Calculations on a surface Hf atom (bonded to 4 O and 2 F, and to F of the adsorbate; 0.8 Å below the adsorbate-free surface's top heavy atom) beside reacted NF3 (split into NO (with O from the slab, with no bond to the surface) and 3 × F (on Hf)) on fluorinated (001)-oriented m-HfO2 slab with 7.6 bridge-bonded F atoms per nm² (surface coverage 0.95 nm⁻²) with r²SCAN on r²SCAN+rVV10 geometries (remark: one of several forms of this termination; the surface is metastable, as it has a lower form; other products may be lower) yield a Bader charge of Hf (ground state) of 2.70 e and a Bader charge of Hf (with the core hole, counting its charge) of 2.90 e.